Computed values

Task: estimate the r²SCAN result for Pb2ZrNbO6 [P4mm].
Answer: formation energy from the elements -2.46 eV per atom

Q: What does r2SCAN+rVV10 give for ordered SnS1.5Se0.5 [P2/m, No. 10] (remark: doubtful: it includes the strain energy of another functional's geometry)?
A: The formation energy from the elements is -0.55 eV per atom.